amorphous In-Ga-Zn oxide (In:Ga:Zn = 3:2:1), O atom (neighbours Ga at 1.87 Å (which has 4 O), Ga at 1.93 Å (4 O), In at 2.13 Å (6 O); 1.46 Å from the defect) at an O vacancy (charge +2; the missing O was bonded to 1 In and 2 Ga; nearest metals Ga at 1.7 Å, In at 2.4 Å, Ga at 2.9 Å, Ga at 3.0 Å and In at 3.4 Å), 1 eV broadening, energy scale calibrated to ZnO's measured peak by LAK with a full core hole on r²SCAN geometries (remark: not checked against measurements; a learned potential made the glass; includes a lasting rearrangement of the glass) => σ_peak (O K-edge absorption, 1st of 2 peaks) 1.37 Mb, oxygen K-edge photoabsorption cross section at peak 2 of 2 0.83 Mb
amorphous oxide with a metal composition of In:Ga:Zn = 4:1:1, O atom (neighbours Zn at 1.90 Å (which has 3 O), In at 2.11 Å (5 O), In at 2.14 Å (6 O), In at 2.46 Å (6 O); 2.28 Å from the defect) at an O vacancy (charge +2; the missing O was bonded to 2 In and 1 Zn; nearest metals In at 2.3 Å, Zn at 2.4 Å, In at 2.6 Å, Zn at 2.9 Å and In at 3.1 Å), smeared by 1 eV, energy axis anchored to the peak position measured for ZnO by r²SCAN with half a core hole (remark: not checked against measurements; a learned potential made the glass) => σ_peak (O K-edge absorption, 1st of 2 peaks) 0.95 Mb, oxygen K-edge photoabsorption cross section at peak 2 of 2 1.09 Mb
a-GaZnO (Ga:Zn = 1:1), O atom (neighbours Ga at 1.83 Å (which has 4 O), Zn at 1.89 Å (4 O), Zn at 1.90 Å (4 O)), pristine, quenched model 3, 1 eV broadening, energies calibrated against the measured ZnO peak by r²SCAN with a full core hole (remark: not checked against measurements; a learned potential made the glass) => σ_peak (O K-edge absorption, 1st of 2 peaks) 1.13 Mb, oxygen K-edge photoabsorption cross section at peak 2 of 2 0.48 Mb
a-InGaO (In:Ga = 1:2), mean spectrum of 8 random O atoms, pristine, quenched model 1, 1 eV broadening, energies calibrated against the measured ZnO peak by LAK with a full core hole on r²SCAN geometries (remark: not checked against measurements; a learned potential made the glass) => O K-edge XAS cross section at the maximum of the sole peak 1.08 Mb
amorphous oxide with a metal composition of In:Ga:Zn = 10:1:1, O atom (neighbours In at 2.09 Å (which has 5 O), In at 2.13 Å (5 O), In at 2.22 Å (6 O), In at 2.60 Å (6 O)), pristine, quenched model 6, 1 eV broadening, energies calibrated against the measured ZnO peak by LAK with a full core hole on r²SCAN geometries (remark: not checked against measurements; a learned potential made the glass) => σ_peak (O K-edge absorption, 1st of 3 peaks) 0.74 Mb, oxygen K-edge photoabsorption cross section at peak 2 of 3 0.99 Mb, O K-edge NEXAFS cross section at the 3rd of 3 maxima 0.93 Mb
a-GaZnO (Ga:Zn = 5:1), O atom (neighbours Ga at 1.79 Å (which has 4 O), Ga at 1.88 Å (4 O), Ga at 1.91 Å (5 O)), pristine, quenched model 2, 1 eV broadening, energies calibrated against the measured ZnO peak by r²SCAN with half a core hole (remark: not checked against measurements; a learned potential made the glass) => σ_peak (O K-edge absorption, 1st of 2 peaks) 1.33 Mb, oxygen K-edge photoabsorption cross section at peak 2 of 2 0.90 Mb
a-GaZnO (Ga:Zn = 1:2), O atom (neighbours Ga at 1.85 Å (which has 4 O), Ga at 1.90 Å (4 O), Zn at 1.94 Å (4 O); 2.88 Å from the defect) at an O vacancy (charge +2; the missing O was bonded to 1 Ga and 3 Zn; nearest metals Zn at 2.1 Å, Ga at 2.3 Å, Zn at 2.5 Å, Zn at 2.7 Å and Zn at 2.9 Å), smeared by 1 eV, energy axis anchored to the peak position measured for ZnO by LAK with a full core hole on r²SCAN geometries (remark: not checked against measurements; a learned potential made the glass; includes a lasting rearrangement of the glass) => σ_peak (O K-edge absorption, 1st of 2 peaks) 1.52 Mb, oxygen K-edge photoabsorption cross section at peak 2 of 2 0.69 Mb
amorphous oxide with a metal composition of In:Ga:Zn = 1:1:2, O atom (neighbours Zn at 1.88 Å (which has 3 O), Zn at 1.99 Å (4 O), In at 2.25 Å (6 O), In at 2.53 Å (5 O); 2.4 Å from the defect) at an O vacancy (charge +2; the missing O was bonded to 1 Ga and 3 Zn; nearest metals Zn at 2.1 Å, Zn at 2.3 Å, Ga at 2.9 Å, Zn at 2.9 Å and Zn at 3.4 Å), smeared by 1 eV, energy axis anchored to the peak position measured for ZnO by LAK with a full core hole on r²SCAN geometries (remark: not checked against measurements; a learned potential made the glass) => σ_peak (O K-edge absorption, 1st of 3 peaks) 1.26 Mb, oxygen K-edge photoabsorption cross section at peak 2 of 3 0.78 Mb, O K-edge NEXAFS cross section at the 3rd of 3 maxima 0.40 Mb